Simulation summary

Calculations on the reaction HBr* → Br* + H* on Mo(110) precovered with 8.0 N per nm² (1.12 nm² cell) with harmonic transition-state theory on rev-vdW-DF2 (remark: this method missed its lab check on clean surfaces' barriers; the layer rearranges into a higher form than its reference, and a lower one may exist; the barrier may be far too high, as the top wasn't joined to the reactant; any barrier to entering the layer is left out; no saddle, as the path falls straight to the products) yield a log10 of the reaction probability per collision from the gas (300 °C, if the layer doesn't block it) of -3.1. With harmonic transition-state theory on rev-vdW-DF2, we obtain for the reaction Cu(acac)2* → Cu(CH3C(O)CHC(CH2)O)(acac)* + H* on Al-terminated θ-CuAl2(001) precovered with 15.9 Al per nm² (1.83 nm² cell, acac: acetylacetonate) (remark: this method missed its lab check on clean surfaces' barriers; may be too fast, as any rise to the separated fragments isn't counted) a log10 of the reaction probability per collision from the gas (300 °C) of 0.0. With harmonic transition-state theory on r2SCAN+rVV10//rev-vdW-DF2, we obtain for the reaction CH3OH* → CH3O* + H* on Ru(0001) precovered with 1.3 (EtCp) per nm² (1.59 nm² cell) (remark: the same calculation in rev-vdW-DF2 missed its lab check on clean surfaces' barriers; any barrier to entering the layer is left out) a log10 of the reaction probability per collision from the gas (300 °C, if the layer doesn't block it) of -0.4. Calculations on the reaction Ir(acac)3* → Ir(CH3C(O)CC(CH3)O)(acac)2* + H* on Ir(111) precovered with 5.0 O per nm² (1.61 nm² cell, acac: acetylacetonate) with harmonic transition-state theory on r2SCAN+rVV10//rev-vdW-DF2 (remark: the same calculation in rev-vdW-DF2 missed its lab check on clean surfaces' barriers; any barrier to entering the layer is left out; may be too fast, as any rise to the separated fragments isn't counted) yield a log10 of the reaction probability per collision from the gas (300 °C, if the layer doesn't block it) of 0.0. With harmonic transition-state theory on optB88-vdW//rev-vdW-DF2, we obtain for the decomposition of AlH(CH$_{3}$)$_{2}$* to Al(CH$_{3}$)$_{2}$* + H* over Al/Ni-terminated NiAl(110) in the presence of coadsorbed CO (8.5 nm⁻²) (0.94 nm² cell) (remark: the same calculation in rev-vdW-DF2 missed its lab check on clean surfaces' barriers; any barrier to entering the layer is left out) a log10 of the reaction probability per collision from the gas (300 °C, if the layer doesn't block it) of -0.5. Calculations on the reaction CoCp2* → Co(cyclo[CCHCHCHCH])(Cp)* + H* on Co/Si-terminated CoSi(100) precovered with 20.5 Co per nm² (1.56 nm² cell) with harmonic transition-state theory on RPBE//rev-vdW-DF2 (remark: may include the slab's own magnetism; may be too fast, as any rise to the separated fragments isn't counted) yield a log10 of the reaction probability per collision from the gas (300 °C) of -10.9. Calculations on the reaction Si3H8* → SiH3SiH2* + SiH3* on Si-terminated tetragonal MoSi2(112) precovered with 12.1 O per nm² (1.24 nm² cell) with harmonic transition-state theory on r2SCAN+rVV10//rev-vdW-DF2 (remark: the same calculation in rev-vdW-DF2 missed its lab check on clean surfaces' barriers; the layer has a lower arrangement that the search missed; the surface itself rearranges; may include a further rebuilding of the surface; a lower path, on which other bonds change too, may exist; only an estimate, as no saddle converged) yield a log10 of the reaction probability per collision from the gas (300 °C, if the layer doesn't block it) of -10.6. With harmonic transition-state theory on r2SCAN+rVV10//rev-vdW-DF2, we obtain for the reaction RuO4* → RuO3* + O* on Al-terminated RuAl(100) precovered with 22.3 Ru per nm² (1.07 nm² cell) (remark: the same calculation in rev-vdW-DF2 missed its lab check on clean surfaces' barriers; the surface itself rearranges; the layer rearranges into a lower form than its reference; the layer is metastable; may be too fast, as any rise to the separated fragments isn't counted) a log10 of the reaction probability per collision from the gas (300 °C) of 0.0. With harmonic transition-state theory on optB88-vdW//rev-vdW-DF2, we obtain for SiI$_{3}$OC(CH$_{3}$)(CHC(CH$_{3}$)(O))(a) fragmentation to acac(a) + SiI$_{3}$(a) on (011)-oriented, Si-terminated RhSi (MnP type, axes chosen so that b < a < c) (acac: acetylacetonate) (remark: the same calculation in rev-vdW-DF2 missed its lab check on barriers; only an estimate, as no saddle converged; a reactant or product has no intact minimum; further bonds break past the saddle) a log10 of the reaction probability per collision from the gas (300 °C) of 0.0. With harmonic transition-state theory on r2SCAN+rVV10//rev-vdW-DF2, we obtain for the splitting of an adsorbed C$_{2}$H$_{2}$ molecule into 2 CH adspecies on Si/Ti-terminated Ti$_{5}$Si$_{3}$(0001) (remark: the same calculation in rev-vdW-DF2 missed its lab check on barriers; the saddle has no imaginary mode on a rigid slab; run without spin, with rev-vdW-DF2's change with spin added; the program warned about an electronic state; the barrier may be too low, as DFT didn't follow the whole path) a log10 of the reaction probability per collision from the gas (300 °C) of 0.0. Calculations on SiH$_{3}$OC(CH$_{3}$)(CHC(CH$_{3}$)(O))* → SiH$_{2}$OC(CH$_{3}$)(CHC(CH$_{3}$)(O))* + H* on Rh(111) with harmonic transition-state theory on optB88-vdW//rev-vdW-DF2 (remark: the same calculation in rev-vdW-DF2 missed its lab check on barriers; the path may rise further; the barrier may be far too high, as the path may not begin at the reactant's lowest pose; it probably has a faster way to split; only an estimate, as no saddle converged; a reactant or product has no intact minimum; further bonds break past the saddle) yield a log10 of the reaction probability per collision from the gas (300 °C) of 0.0.